DFT results

When the aqueous oxidation of the Si-C bond of Si(OH)3-CH3 (a cluster model of a low-k organosilicate) by HO2⁻ (3 further explicit waters, etchant at 1 mol/L, multistep oxidation) is calculated with LC-ωPBE-D3(BJ)/SMD//B3LYP-D4 (remark: this method missed its lab check; the change with temperature is unreliable), the log10 of the reaction rate per bond in 1/s from the Eyring equation at 80 °C with 1 M etchant is -10.7.

When the reaction Ru(CH2CHCH2)2(cod)(g) + 3/2 CH3OH(g) → Ru(s) + 14/3 CH3CHCH2(g) + 3/2 CO(g) (cod: 1,5-cyclooctadiene) is calculated with ωB97M-V with measured sublimation enthalpies (remark: this method missed its lab check), the enthalpy of reaction at 298 K is -0.35 eV.

We ran r²SCAN+rVV10//rev-vdW-DF2 on the CHNH₂* fragmentation step giving NH₂* + CH* on a θ-CuAl₂(001) slab terminated by Al (remark: not checked against measurements) and found that its energy of reaction with all species adsorbed separately is -0.98 eV.

When K substituting for Ba (K_Ba) in tetragonal BaTiO₃ in P4mm, #99 is calculated with DFT-r2SCAN (remark: the perfect host is probably unstable at 0 K), the QTAIM charge of the K atom with the defect in the -1 charge state is 0.83 e.

We ran harmonic transition-state theory on RPBE//rev-vdW-DF2 on the reaction SiHI3* → SiI3* + H* on Si-terminated NiSi2(111) and found that its log10 of the site-normalized backward rate constant in s⁻¹ at unit coverages, 300 °C is 2.9 and its reactive sticking coefficient at 300 °C (log10) is -10.0.

When decomposition of adsorbed CH₃C(CH)CH₂ to adsorbed CH₃CCH₂ and adsorbed CH on N/Ti-terminated TiN(100) is calculated with r²SCAN+rVV10//rev-vdW-DF2 (remark: not checked against measurements), the energy of reaction with all species adsorbed separately is 1.20 eV.

When a vacancy of Ga next to interstitial H in beta-Ga2O3 in C2/m (charge -1, spin 1/2, on the Ga site with 4 O at a mean 1.84 Å, about Cs symmetry, nucleus: Ga with 6 O at 1.92 to 2.09 Å, 1.98 Å from the atom with the most spin, mean of 2 alike) is calculated with DD-PBE0 on HSE06 geometries (remark: the isotropic part lacks core polarization), the gallium-69 contact hyperfine constant is -84.5 MHz and the Ga-69 dipolar hyperfine constant A_dip (A∥ = A_iso + 2A_dip) is -0.73 MHz.

We ran r²SCAN + T-matrix and Boltzmann transport on C on Si's site in β-Si3N4 in P63/m (charge -2, C relaxed off the site, no free-carrier scattering, 1e20 defects/cm³) (remark: this method missed its lab check on dopants that give free carriers; the defect's scattering is probably a little low; this method makes the pure crystal's conductivity far too high) and found that its ⟨τph-def⁻¹⟩ at 2 THz is 0.45 ns⁻¹, its ⟨τph-def⁻¹⟩ at 3 THz is 3.6 ns⁻¹, its ⟨τph-def⁻¹⟩ at 4 THz is 7.6 ns⁻¹, its ⟨τph-def⁻¹⟩ at 6 THz is 94 ns⁻¹, its ⟨τph-def⁻¹⟩ at 8 THz is 120 ns⁻¹ and its ⟨τph-def⁻¹⟩ at 12 THz is 140 ns⁻¹.

We ran RPBE at r²SCAN's lattice on the C–F complex (Cᵢ–Fᵢ) in diamond cubic Si in Fd3̄m, #227 (charge 0, Cs symmetry, local vibrational mode: the 3rd highest of 3, mainly a stretch of Si-F) and found that its harmonic vibrational frequency (64-site supercell, single k-point) is 663 1/cm.

When N on O's site next to a vacancy of Y in cubic Y2O3 in Ia-3 (in its lowest form at each charge) is calculated with DFT-HSE06 (remark: the supercell may bias an open shell's anisotropy; not checked against measurements), the formation enthalpy change ΔHf of the defect (q = +1, EF = E_VBM) at -1.5% hydrostatic volumetric strain is -6 meV, the formation enthalpy change ΔHf of the defect (q = +1, EF = E_VBM) at +1.5% hydrostatic volumetric strain is -17 meV, the formation energy relative to the unstrained crystal at -2% biaxial strain in the (001) plane, most stable orientation, defect charge +1, Fermi energy at the valence band edge is -162 meV, the formation energy relative to the unstrained crystal at +2% biaxial strain in the (001) plane, most stable orientation, defect charge +1, Fermi energy at the valence band edge is -91 meV, the formation energy at -1% strain under [110] uniaxial stress relative to the unstrained crystal, charge state +1, energetically most favourable orientation, Fermi level at the valence band maximum is -73 meV and the formation energy at +1% strain under [110] uniaxial stress relative to the unstrained crystal, charge state +1, energetically most favourable orientation, Fermi level at the valence band maximum is -21 meV.

When a surface Mo atom (bonded to 10 Mo, and to O of the adsorbate; level with the adsorbate-free surface's top heavy atom; one of 2 alike) beside reacted SOCl2 (split into S (on Mo), O (on Mo) and 2 × Cl (on Mo)) on adsorbate-free Mo(110) (areal coverage of 0.89 per square nanometer) is calculated with r²SCAN+rVV10 (remark: other products may be lower), the min. Mo-Mo bond distance is 2.63 Å, the longest Mo–Mo bond length is 3.16 Å and the interatomic distance of the Mo-O bond (substrate to adsorbate) is 2.01 Å.

When an isolated system of one neutral tungsten atom and one neutral platinum atom (spin-polarized (unrestricted), lowest state found) is calculated with scalar-relativistic r²SCAN (remark: spin-contaminated, so the true ground state's may differ), the excess of α over β electrons at an interatomic distance of 1.8 Å is 2.

We ran PBEsol ΔSCF on r²SCAN+rVV10 geometries on a Si atom (in H5Si2; bonded to 3 H and Si) of reacted Si2H6 (split into H5Si2 (on O) and H (on Si)) on dried non-crystalline SiO₂ with strained, surface-exposed Si and free OH at an areal density of 1.4 nm⁻² (areal coverage of 0.69 per square nanometer) (remark: not checked against measurements; one small patch, and a learned potential made the glass; the surface is metastable, as it has a lower form; other products may be lower) and found that its Si 2p3/2 BE shift (reference: Si attached to Si and 3 H in Si₂H₆ vapor) is -0.81 eV.

We ran PBEsol on rescaled r²SCAN geometries on an unsupported (111) film with a thickness of 1.78 nm, made of Ir in Fm3̄m, #225 (8 layers of atoms, upper face decorated with ordered nitrogen adatoms (7.8 nm⁻²), J ∥ [101̄], T = 300 K) (remark: not checked against measurements) and found that its width-normalised ballistic conductance for a chemical potential shift of -0.2 eV is 34.0 G₀/nm, its width-normalised ballistic conductance for a chemical potential shift of -0.1 eV is 34.4 G₀/nm, its width-normalised ballistic conductance for a chemical potential shift of +0.1 eV is 33.5 G₀/nm and its width-normalised ballistic conductance for a chemical potential shift of +0.2 eV is 33.5 G₀/nm.

We ran DD-PBE0 on r²SCAN geometries on amorphous Si₃N₄ with one added Sc atom (in charge state +1, EF = (E_VBM + E_CBM)/2, averaged over the most favourable site per cell) (remark: not checked against measurements; a learned potential made the glass; the guest binds to a flaw of the glass in some cells; the glass settled further in some cells) and found that its formation energy with μ_Sc set to the energy of an isolated Sc atom is -5.71 eV.

We ran B2GP-PLYP-D3(BJ)//ωB97X-D3(BJ) on gaseous AlF3(PMe3) (name: trifluoro(trimethylphosphine)aluminium) (remark: not checked against measurements) and found that its VIE is 10.66 eV and its adiabatic ionization potential (cation consists of loosely bound fragments) is 9.01 eV.

When the first transition state in the aqueous cleavage of the Si-O bond of Si(OH)3-OSi(OH)3 (a cluster model of SiO2) by water (helped by NH4⁺) (3 further explicit waters, etchant at 1 mol/L, associative path; at this point: Si-O forms) is calculated with B3LYP-D4/C-PCM, the Si–O distance to the leaving group is 1.632 Å, the magnitude of the imaginary frequency ν‡ is 78 1/cm, the incipient Si–O bond length is 2.143 Å and the ∠(incoming group···central atom–leaving group) is 82 deg.

When Se substituting for O (Se_O) in α-Al₂O₃ is calculated with DFT-HSE06 (remark: the host's gap may be too narrow), the (+4/+5) thermodynamic transition level above the valence band edge is 1.10 eV and the (+4/+5) thermodynamic transition level below the conduction band edge is 7.01 eV.

When OH adsorbed on bare θ-TaN(0001), ending in Ta (coverage 1.12 per nm², reacted: split into O (on Ta) and H (on Ta), 1 O-H bond opened) is calculated with vdW-DF2 (remark: the same calculation in r2SCAN+rVV10 missed its lab check; the surface is metastable, as it has a lower form; other products may be lower), the reactive adsorption energy from the gas (negative if exothermic) is -6.88 eV.

We ran DFT-HSE06 on near-interfacial O_i defect in an a-HfO₂/a-In₃GaZn₂O₈ stack (1.8 Å into the amorphous In3GaZn2O8 from interface 1, bonded to 1 Hf + 1 O at charge +2, bonded to 1 Hf + 2 Zn at charge -2) (remark: one site in one model; a metastable level; its depth differs with its charge; this method missed its lab check; includes rebonding) and found that its optical (vertical) transition level ε_opt(-1→-2) with respect to the valence band maximum of amorphous In₃GaZn₂O₈ is 2.81 eV, its energy gained by relaxing the defect in charge state -2 from the geometry of charge state -1 is 1.57 eV, its optical (vertical) transition level ε_opt(-2→-1) with respect to the valence band maximum of amorphous In₃GaZn₂O₈ is -0.04 eV, its energy gained by relaxing the defect in charge state -1 from the geometry of charge state -2 is 1.28 eV and its mass-weighted distortion ΔQ (-1/-2) is 6.1 amu^½ Å.

When the gas-phase ion-pair formation e⁻ + Ru(MeCp)(dmpd) → Ru(dmpd)⁺ + MeCp⁻ + e⁻ (dmpd: 2,4-dimethylpentadienyl) is calculated with ωB97M-V//ωB97X-D3(BJ) (remark: not checked against measurements), the Eth (thermochemical, 0 K) is 9.32 eV.

When an In atom (bonded to 6 O; 3.85 Å from the defect) at an O vacancy holding two H (charge 0; as two H on metals; the missing O was bonded to 1 In, 1 Ga and 1 Zn; nearest metals Zn at 2.6 Å, In at 2.6 Å, Ga at 2.7 Å, Zn at 2.9 Å and Zn at 3.2 Å) in amorphous InGaZnO4 of low density (5.53 g/cm³) is calculated with DFT-r2SCAN (remark: not checked against measurements; a learned potential made the glass; with the core hole its sign may differ), the initial-state In 1s core-level shift (CLS) from the mean In binding energy in the defect-free film is -0.13 eV and the initial-state indium 1s core-electron binding energy minus that of the same atom without the defect is 0.10 eV.

When HCHO* → CH₂* + O* on Co(0001) is calculated with harmonic transition-state theory on optB88-vdW//rev-vdW-DF2 (remark: the same calculation in rev-vdW-DF2 missed its lab check on barriers), the log10(kf/s⁻¹) at 200 °C is 6.4, the log10(kf/s⁻¹) at 300 °C is 7.6, the log10(kf/s⁻¹) at 400 °C is 8.4, the log10 of the site-normalized backward rate constant in s⁻¹ at unit coverages, 300 °C is 0.6 and the reactive sticking coefficient at 300 °C (log10) is -0.9.

When the gas-phase reaction SiCl(CH3)3 + Si(O)(OSiH3)3 → SiCl(CH2)(CH3)2 + Si(OH)(OSiH3)3 (second reactant: a molecular model of a non-bridging oxygen, which is an Si-O radical; surface modeled: silica) is calculated with PBE0-D3(BJ)//ωB97X-D3(BJ) (remark: not checked against measurements), the 298 K activation enthalpy for the doublet channel measured from the separated-reactant asymptote is -30.2 kJ mol⁻¹.

We ran DFT (LDA) on wurtzite Al₀.₆₇Sc₀.₃₃N alloyed with Y at 4.17% of the cation sites (no applied stress, one quasirandom Al₃₀Sc₁₆Y₂N₄₈ supercell, single-domain homogeneous reversal by way of the h-BN-type structure) (remark: the same calculation in r2SCAN+rVV10 missed its lab check; real films switch at far lower fields) and found that its intrinsic coercive field for forward switching, from the steepest slope of the energy path is 8.1 MV/cm and its Ec (intrinsic, max. path slope, backward) is 8.7 MV/cm.

We ran optB88-vdW//rev-vdW-DF2 on the conversion of cyclo[CH(SiH₂)CHCHCHCH]* to cyclo[CH(SiH)CHCHCHCH]* + H* over IrSi(011) (Si-terminated, axes chosen so that b < a < c) (remark: the same calculation in rev-vdW-DF2 missed its lab check) and found that its energy barrier for the surface reaction from the adsorbed initial state is 0.21 eV.

When the H₂SO₄-assisted Si(NH₂)₂(OH)-NHSiH₃ + H2O reaction (aqueous Si–N cleavage, silicon nitride cluster model) (with 3 extra water molecules treated explicitly, 1 mol L⁻¹ preassembled etchant, via an associative pathway) is calculated with LC-ωPBE-D3(BJ)/SMD//B3LYP-D4 (remark: this method missed its lab check; in ωB97M-V/SMD it lies below a neighboring minimum, so is no barrier from that side), the ΔG of TS2 vs. separated reactants (H transfer, 25 °C) is -68.5 kJ mol⁻¹ and the ΔG‡ of TS4 (H transfer) measured from the separated reactants at 25 °C is -65.9 kJ mol⁻¹.

We ran HSE06 on r²SCAN geometries on a Ga atom (bonded to 4 O at 1.81 to 1.89 Å) in amorphous phase of In-Ga-Zn-O with 1:2:1 cation stoichiometry (defect-free, melt-quenched sample 1) (remark: such values missed their lab check; a learned potential made the glass) and found that its ⁷¹Ga quadrupole coupling C_Q (eQV_zz/h) is 22.7 MHz.

We ran ωB97M-V//r²SCAN+rVV10 on MoO2Cl2 adsorbed on a full inhibitor layer of butanethiol (bound by BuSH + OH* → C4H9S* + H2O; 2.7 per nm²) on amorphous TiO2 with 4.1 OH per nm² (1.46 nm² cell) (remark: not checked against measurements; one patch of a glass that a learned potential made) and found that its molecular E_ads, negative for exothermic adsorption is -1.37 eV.

When gaseous Ir(cod) (name: (1,5-cyclooctadiene)iridium) is calculated with binary-encounter-Bethe (BEB) theory on Hartree-Fock orbitals with an ωB97M-V threshold (remark: not checked against measurements; Hartree-Fock's electronic state may differ from DFT's), the total electron impact ionisation cross-section at 50 eV is 25.6 Å², the total electron impact ionisation cross-section at 70 eV is 26.8 Å², the total electron impact ionisation cross-section at 100 eV is 26.0 Å², the total electron impact ionisation cross-section at 200 eV is 20.5 Å², the total electron impact ionisation cross-section at 500 eV is 12.0 Å² and the total electron impact ionisation cross-section at 1000 eV is 7.27 Å².

We ran binary-encounter-Bethe (BEB) theory on Hartree-Fock orbitals with an ωB97M-V threshold on gaseous Fe(C4H6)(CO)3 (name: (butadiene)tricarbonyliron) (remark: not checked against measurements; Hartree-Fock's electronic state may differ from DFT's) and found that its total electron impact ionisation cross-section at 50 eV is 16.7 Å², its total electron impact ionisation cross-section at 70 eV is 18.6 Å², its total electron impact ionisation cross-section at 100 eV is 19.0 Å², its total electron impact ionisation cross-section at 200 eV is 16.3 Å², its total electron impact ionisation cross-section at 500 eV is 10.2 Å² and its total electron impact ionisation cross-section at 1000 eV is 6.39 Å².

When the gas-phase dissociative ionization e⁻ + Mo(iPrCp)2 → Mo(iPrCp) + iPrCp⁺ (rearranged) + 2 e⁻ is calculated with r²SCAN-D4//ωB97X-D3(BJ) (remark: not checked against measurements), the Eth (thermochemical, 0 K) is 12.25 eV.